r²SCAN run on amorphous In-Ga mixed oxide with a molar In-to-Ga ratio of 1:5, Ga atom (with a share of the trapped electrons; neighbours O at 1.81, 1.88 and 1.89 Å; nearest metal In at 2.58 Å; 2.74 Å from the defect) at interstitial H (charge -1; as a hydroxyl; nearest metals Ga at 2.6 Å, Ga at 2.6 Å, Ga at 2.7 Å, Ga at 2.8 Å and Ga at 2.8 Å) (remark: such values missed their lab check; a learned potential made the glass; metals trap two of the electrons, and in HSE06 such forms are almost never as stable as charge +1; includes a lasting rearrangement of the glass) finished: quadrupole coupling C_Q of ⁷¹Ga = -22.3 MHz, field-gradient asymmetry η = 0.61
r²SCAN run on amorphous mixed oxide of indium, gallium and zinc in the atomic proportions 1:3:2, Ga atom (bonded to 5 O at 1.82 to 2.21 Å), defect-free, quenched sample 4 (remark: such values missed their lab check; a learned potential made the glass) finished: quadrupole coupling C_Q of ⁷¹Ga = 25.9 MHz, field-gradient asymmetry η = 0.43
r²SCAN run on glassy Ga₂O₃, Ga atom (bonded to 5 O at 1.85 to 2.02 Å), defect-free, quenched sample 1 (remark: such values missed their lab check; a learned potential made the glass) finished: quadrupole coupling C_Q of ⁷¹Ga = -24.3 MHz, field-gradient asymmetry η = 0.28
LAK on r2SCAN geometries run on glassy InGaZnO₄, Ga atom (bonded to 4 O; 3.03 Å from the defect) at interstitial H (charge -1; as H on metal; nearest metals In at 1.8 Å, Zn at 2.0 Å, Ga at 2.9 Å, Ga at 3.0 Å and Ga at 3.2 Å) (remark: such values missed their lab check; a learned potential made the glass; usually not the lowest form at this charge; includes a lasting rearrangement of the glass) finished: quadrupole coupling C_Q of ⁷¹Ga = -13.0 MHz
LAK on r2SCAN geometries run on amorphous mixed oxide of indium, gallium and zinc in the atomic proportions 4:1:1, Ga atom (with a share of the trapped electrons; neighbours O at 1.88, 1.89 and 1.98 Å; nearest metal In at 2.66 Å; 1.42 Å from the defect) at an O vacancy (charge 0; the missing O was bonded to 1 In and 2 Ga; nearest metals Ga at 1.4 Å, In at 1.9 Å, Ga at 2.0 Å, In at 3.5 Å and In at 3.6 Å) (remark: such values missed their lab check; a learned potential made the glass) finished: quadrupole coupling C_Q of ⁷¹Ga = 16.7 MHz, field-gradient asymmetry η = 0.54
HSE06 on r2SCAN geometries run on amorphous In-Ga-Zn oxide (In:Ga:Zn = 3:1:2), Ga atom (bonded to 4 O; 3.68 Å from the defect) at an O vacancy holding one H (charge -1; as H on metal; the missing O was bonded to 2 In and 1 Ga; nearest metals Ga at 1.8 Å, In at 2.2 Å, In at 2.4 Å, Ga at 3.4 Å and Zn at 3.5 Å) (remark: such values missed their lab check; a learned potential made the glass; it may ionize in a larger cell; metals trap two of the electrons, and in HSE06 such forms are almost never as stable as charge +1) finished: quadrupole coupling C_Q of ⁷¹Ga = -15.2 MHz
LAK on r2SCAN geometries run on amorphous mixed oxide of indium, gallium and zinc in the atomic proportions 1:1:4, Ga atom (bonded to 4 O; 3.74 Å from the defect) at an O vacancy (charge 0; the missing O was bonded to 2 In and 2 Zn; nearest metals In at 1.8 Å, In at 2.2 Å, Zn at 2.4 Å, Zn at 3.0 Å and Zn at 3.4 Å) (remark: such values missed their lab check; a learned potential made the glass; it may ionize in a larger cell) finished: quadrupole coupling C_Q of ⁷¹Ga = 13.5 MHz
LAK on r2SCAN geometries run on amorphous mixed oxide of indium, gallium and zinc in the atomic proportions 4:2:3, Ga atom (neighbours O at 1.83, 1.84 and 1.87 Å; H at 1.64 Å; nearest metal Ga at 3.18 Å; 1.64 Å from the defect) at an O vacancy holding one H (charge +1; as H on metal; the missing O was bonded to 2 In and 2 Ga; nearest metals Ga at 1.8 Å, Ga at 2.1 Å, In at 2.5 Å, In at 2.5 Å and Zn at 3.2 Å) (remark: such values missed their lab check; a learned potential made the glass) finished: quadrupole coupling C_Q of ⁷¹Ga = 22.0 MHz, field-gradient asymmetry η = 0.44
HSE06 on r2SCAN geometries run on amorphous mixed oxide of indium, gallium and zinc in the atomic proportions 1:2:1, Ga atom (with a share of the trapped electrons; neighbours O at 1.84, 1.86 and 1.91 Å; nearest metal Zn at 2.57 Å; 1.65 Å from the defect) at an O vacancy (charge 0; the missing O was bonded to 2 Ga and 1 Zn; nearest metals Zn at 1.6 Å, Ga at 1.6 Å, Ga at 1.6 Å, Ga at 3.1 Å and Ga at 3.3 Å) (remark: such values missed their lab check; a learned potential made the glass) finished: quadrupole coupling C_Q of ⁷¹Ga = 17.3 MHz, field-gradient asymmetry η = 0.69
LAK on r2SCAN geometries run on amorphous In-Ga mixed oxide with a molar In-to-Ga ratio of 1:2, Ga atom (bonded to 4 O; 3.01 Å from the defect) at an O vacancy holding one H (charge +1; as H on metal; the missing O was bonded to 2 In and 1 Ga; nearest metals Ga at 1.9 Å, In at 2.2 Å, In at 2.4 Å, Ga at 3.0 Å and Ga at 3.4 Å) (remark: such values missed their lab check; a learned potential made the glass) finished: quadrupole coupling C_Q of ⁷¹Ga = -11.9 MHz
LAK on r2SCAN geometries run on amorphous Ga-Zn mixed oxide with a molar Ga-to-Zn ratio of 5:1, Ga atom (bonded to 5 O; 3.99 Å from the defect) at an O vacancy holding one H (charge +1; as H on metal; the missing O was bonded to 3 Ga; nearest metals Ga at 1.8 Å, Ga at 2.0 Å, Ga at 2.0 Å, Zn at 3.2 Å and Ga at 3.4 Å) (remark: such values missed their lab check; a learned potential made the glass; includes a lasting rearrangement of the glass) finished: quadrupole coupling C_Q of ⁷¹Ga = 19.7 MHz
LAK on r2SCAN geometries run on amorphous In-Ga-Zn oxide (In:Ga:Zn = 3:2:1), Ga atom (bonded to 4 O; 3.21 Å from the defect) at interstitial H (charge -1; as H on metal; nearest metals Ga at 1.6 Å, In at 2.5 Å, In at 2.7 Å, Ga at 3.2 Å and Ga at 3.3 Å) (remark: such values missed their lab check; a learned potential made the glass; usually not the lowest form at this charge; includes a lasting rearrangement of the glass) finished: quadrupole coupling C_Q of ⁷¹Ga = -18.0 MHz
HSE06 on r2SCAN geometries run on amorphous Ga-Zn mixed oxide with a molar Ga-to-Zn ratio of 1:2, Ga atom (bonded to 4 O; 2.43 Å from the defect) at interstitial H (charge +1; as a hydroxyl; nearest metals Zn at 2.3 Å, Ga at 2.4 Å, Ga at 2.8 Å, Zn at 3.0 Å and Zn at 3.1 Å) (remark: such values missed their lab check; a learned potential made the glass; includes a lasting rearrangement of the glass) finished: quadrupole coupling C_Q of ⁷¹Ga = 26.4 MHz
HSE06 on r2SCAN geometries run on amorphous In-Ga-Zn oxide (In:Ga:Zn = 5:1:3), Ga atom (neighbours O at 1.80, 1.81, 1.82 and 1.96 Å; nearest metal Ga at 3.02 Å; 2.63 Å from the defect) at interstitial H (charge +1; as a hydroxyl; nearest metals Zn at 2.4 Å, In at 2.6 Å, Ga at 2.6 Å, In at 2.8 Å and In at 3.1 Å) (remark: such values missed their lab check; a learned potential made the glass) finished: quadrupole coupling C_Q of ⁷¹Ga = 27.1 MHz, field-gradient asymmetry η = 0.24
r²SCAN run on amorphous mixed oxide of indium, gallium and zinc in the atomic proportions 2:1:1, Ga atom (bonded to 4 O; 2.76 Å from the defect) at an O vacancy (charge 0; the missing O was bonded to 2 Ga and 1 Zn; nearest metals Ga at 1.4 Å, Ga at 1.5 Å, Zn at 2.1 Å, Ga at 2.8 Å and Ga at 3.7 Å) (remark: such values missed their lab check; a learned potential made the glass) finished: quadrupole coupling C_Q of ⁷¹Ga = 15.5 MHz, field-gradient asymmetry η = 0.89
LAK on r2SCAN geometries run on amorphous In-Ga-Zn oxide (In:Ga:Zn = 1:3:6), Ga atom (with a share of the trapped electrons; neighbours O at 1.88, 1.93 and 1.97 Å; nearest metal Zn at 2.97 Å; 1.75 Å from the defect) at an O vacancy (charge 0; the missing O was bonded to 1 In, 1 Ga and 1 Zn; nearest metals Ga at 1.7 Å, In at 1.8 Å, Zn at 2.5 Å, Zn at 3.3 Å and Zn at 3.5 Å) (remark: such values missed their lab check; a learned potential made the glass; the sign means little, as η is near 1) finished: quadrupole coupling C_Q of ⁷¹Ga = 17.1 MHz, field-gradient asymmetry η = 0.96